First-principles data

| crystal | space group | system | theory | remark | result |
|---|---|---|---|---|---|
| Pt2Se3Te | Pm | neutral point defect V_Pt (next to 4 Se and 2 Te), 24-atom cell | r2SCAN+D3(BJ) | doubtful: the cell, or its vacuum, may be too small for this result | avg. 1NN radial relaxation around the defect (+ outward, − inward) -0.057 Å; maximum host-atom displacement 0.527 Å |
| Ga4IrFeY2 | Amm2 | neutral point defect Fe_Ga (next to 1 Fe, 1 Ga and 2 Ir), 32-atom cell | r²SCAN | not the ground state | avg. 1NN radial relaxation around the defect (+ outward, − inward) 0.009 Å; maximum host-atom displacement 0.197 Å |
| Au3Ag7Al | P3 | neutral Au vacancy, 33-atom cell | r²SCAN | - | avg. 1NN radial relaxation around the defect (+ outward, − inward) -0.048 Å; maximum host-atom displacement 0.109 Å |
| Mg2SeTe | R-3m | neutral Se vacancy, 52-atom cell | r²SCAN | - | avg. 1NN radial relaxation around the defect (+ outward, − inward) -0.024 Å; maximum host-atom displacement 0.051 Å |
| Ba2Au6Ge3 | P31m | neutral Ge vacancy, 33-atom cell | r²SCAN | - | avg. 1NN radial relaxation around the defect (+ outward, − inward) -0.100 Å; maximum host-atom displacement 1.621 Å |
| Au2MnNb | P4/mmm | neutral point defect Au_Mn, 32-atom cell | GGA-PBEsol | - | avg. 1NN radial relaxation around the defect (+ outward, − inward) 0.044 Å; maximum host-atom displacement 0.061 Å |
| SnGe3Si6 | Imm2 | neutral point defect V_Si (site 6 of 6), 30-atom cell | r²SCAN | doubtful: a label or description may not fit the structure that was computed | avg. 1NN radial relaxation around the defect (+ outward, − inward) -0.583 Å |
| K4Ta3BiO12 | Im-3m | neutral Ta vacancy, 40-atom cell | r²SCAN | - | avg. 1NN radial relaxation around the defect (+ outward, − inward) 0.105 Å; maximum host-atom displacement 0.121 Å |
| Al3Ga4N7 | Cm | neutral point defect Al_Ga (site 4 of 4), 28-atom cell | r²SCAN | - | avg. 1NN radial relaxation around the defect (+ outward, − inward) -0.049 Å; maximum host-atom displacement 0.053 Å |
| double perovskite FeCa2SbO6 | - | neutral point defect V_Fe, 40-atom cell | HSE | not the ground state | avg. 1NN radial relaxation around the defect (+ outward, − inward) 0.107 Å; maximum host-atom displacement 0.317 Å |
| Al3CuNiPt | P3m1 | neutral point defect Cu_Pt, 36-atom cell | r²SCAN | - | avg. 1NN radial relaxation around the defect (+ outward, − inward) -0.034 Å; maximum host-atom displacement 0.039 Å |
| Ga2MnTa | P4/mmm | neutral point defect Ga_Ta, 32-atom cell | r²SCAN | - | avg. 1NN radial relaxation around the defect (+ outward, − inward) -0.043 Å; maximum host-atom displacement 0.172 Å |
| In3PAsSb | Pm | neutral point defect V_As (site 2 of 2), 24-atom cell | r²SCAN | - | avg. 1NN radial relaxation around the defect (+ outward, − inward) -0.199 Å; maximum host-atom displacement 0.771 Å |
| Cd4S2SeTe | Amm2 | neutral point defect S_Te, 32-atom cell | r²SCAN | - | avg. 1NN radial relaxation around the defect (+ outward, − inward) -0.212 Å; maximum host-atom displacement 0.215 Å |
| Au3YCa2 | Cmmm | neutral point defect Y_Ca, 24-atom cell | r²SCAN | doubtful: the result may have an error that comes from the set-up or the analysis | avg. 1NN radial relaxation around the defect (+ outward, − inward) -0.039 Å |
| Ga4Ni3RuY2 | P-4m2 | neutral point defect Ru_Y, 30-atom cell | r²SCAN | - | avg. 1NN radial relaxation around the defect (+ outward, − inward) -0.047 Å; maximum host-atom displacement 0.417 Å |